First-principles data

| Compound | System | Method | Remark | Total-energy difference E − E(polar) [meV per 4-atom cell] |
|---|---|---|---|---|
| 1L-SnSe in the SnS-type phase | in a form with no polar shift, on its own relaxed lattice | DFT-LDA | not checked against measurements; it has no polar well | 0.00 |
| an SnS-type monolayer of GeS | at -2% strain along the armchair axis with the other axis held, in a form with the cell's two metals shifted opposite ways, on the polar form's lattice | r2SCAN+rVV10 | not checked against measurements | 244.35 |